When the (10-1) surface of Li3Ba2NbN4 (space group C2/c) (ending in Ba over N) is calculated with r2SCAN meta-GGA, the surface energy is 0.62 J/m².
We ran r2SCAN meta-GGA on V2CuSrO7 (100) (space group Pnma) (O-terminated, with O and V beneath) and found that its surface energy is 0.52 J/m².
When pseudobrookite-type Ti2FeO5 (100) (terminated by half a layer of Ti2FeO5, with Ti2FeO5 beneath) is calculated with r²SCAN+U, the surface energy is 0.92 J/m².
We ran r2SCAN meta-GGA on the (100) surface of YRh4Si2 (space group Pnma) (ending in Rh over Y) and found that its surface energy is 2.07 J/m².
When In3Se2 (010) (space group Fdd2) (In-terminated, with Se beneath) is calculated with r²SCAN+rVV10, the surface energy is 0.38 J/m².
When the (100) surface of Ba2GaGeN (space group P21/m) (ending in BaN over Ba) is calculated with r²SCAN+rVV10, the surface energy is 0.52 J/m².
We ran r2SCAN meta-GGA on the (001) surface of La3Ni4Ga2 (space group C2/m) (ending in La over Ni) and found that its surface energy is 0.90 J/m².
We ran r²SCAN+rVV10 on the (010) surface of MnRhBi3 (space group Cmmm) (ending in Bi over 2 Bi) and found that its surface energy is 0.27 J/m².
We ran r2SCAN meta-GGA on the (11-20) surface of MgSnF6 (space group R-3) (ending in half a plane of F over half a plane of F and F) and found that its surface energy is 0.79 J/m².
We ran r2SCAN meta-GGA on Zn12Pt7 (100) (space group Pbam) (terminated by half a layer of Zn, with Zn, Zn, 3 Zn, 2 Pt, 3 Pt, 2 Pt, 3 Zn, Zn, Zn and 2 Zn beneath) and found that its surface energy is 1.19 J/m².
When Zr3Tl2OF12 (10-14) (space group R-3m) (terminated by half a layer of F, with half a layer of F and F beneath) is calculated with r2SCAN meta-GGA, the surface energy is 0.42 J/m².
When CaK3HP2O8 (001) (space group C2/m) (terminated by half a layer of KH, with O beneath) is calculated with r2SCAN meta-GGA, the surface energy is 0.47 J/m².
We ran r²SCAN+rVV10 on CrAlSe3 (010) (space group Cmc2_1) (Se-terminated, with Se and Al beneath) and found that its surface energy is 0.15 J/m².
When the (0001) surface of ScTiN2 (space group R-3m) (ending in half a plane of Sc over N) is calculated with r2SCAN meta-GGA, the surface energy is 3.15 J/m².
When MoTi4C4 (001) (space group I4/m) (MoTi4C4-terminated, with MoTi4C4 beneath) is calculated with r2SCAN meta-GGA, the surface energy is 1.79 J/m².
We ran r2SCAN meta-GGA on In3Ca8 (010) (space group P-1) (terminated by half a layer of Ca2In, with Ca beneath) and found that its surface energy is 0.73 J/m².
When 2H-NiBaO3 (10-10) (Ba-terminated, with O beneath) is calculated with r²SCAN+U, the surface energy is 0.69 J/m².
We ran r2SCAN meta-GGA on the (010) surface of MgNb2O4 (space group Pbcm) (ending in half a plane of Mg over 2 O, 2 Nb, 2 O, Mg and 2 O) and found that its surface energy is 1.46 J/m².
We ran r2SCAN meta-GGA on Zn4P6N12S (110) (space group I-43m) (terminated by half a layer of P, with 2 N beneath) and found that its surface energy is 2.92 J/m².
We ran r2SCAN meta-GGA on the (100) surface of PbGaO(BO3) (space group Pnma) (ending in O (out of 3 O) over B, 2 O (out of 3 O) and O) and found that its surface energy is 0.88 J/m².
We ran r2SCAN meta-GGA on Na2S2O7 (100) (space group P-1) (terminated by half a layer of O, with half a layer of O and O beneath) and found that its surface energy is 0.28 J/m².
When Cu2SiSe3 (010) (space group Cmc2_1) (Cu2SiSe3-terminated, with Cu2SiSe3 beneath) is calculated with r2SCAN meta-GGA, the surface energy is 0.29 J/m².
When fluoro-tremolite Mg5Ca2Si8O22F2 (100) (terminated by 2 O, with 5 O, 4 Si and 4 O beneath) is calculated with r2SCAN meta-GGA, the surface energy is 0.98 J/m².
When VNa5O5 (010) (space group Pbcm) (O-terminated, with O and 3 Na beneath) is calculated with r2SCAN meta-GGA, the surface energy is 0.58 J/m².